Calculated properties

- Mo(CO)(NO)(a) → Mo(NO)(a) + CO(a) on the molybdenum (321) surface: rev-vdW-DF2 (remark: a lower path, on which other bonds change too, may exist) d(Mo–C) at the transition state for the bond being cleaved 3.10 Å, magnitude of the TS imaginary frequency with the slab atoms held fixed 147 1/cm, net atomic Bader charges summed over the adsorbate in the transition state -2.10 e, ΔZPE‡ (forward) -0.02 eV